First-principles data

formula  space group  system  functional  remark  result
orthorhombic Ta₃Mn₃Ir₃Al₂Tl  Imm2  (001)-plane biaxial strain: -2.25%  HISS  -  volume 14.2 Å³ per atom
monoclinic Pb₃SnS₄  C2/m  (001) plane strained biaxially by +1.5%, remaining dimensions unchanged  DFT (r2SCAN)  -  energy relative to the unstrained cell 5.022 meV/atom; mean in-plane stress, positive in tension 1.977 GPa
orthorhombic CoTeI  Pmmn  +2.4% axial strain in the [100] direction  r²SCAN+rVV10  without LO-TO splitting  highest zone-center phonon frequency 251 cm⁻¹
B20 RuSi  -  (001)-plane biaxial strain: +1.5%  DFT (r2SCAN)  -  energy relative to the unstrained cell 5.265 meV/atom; mean in-plane stress, positive in tension 4.403 GPa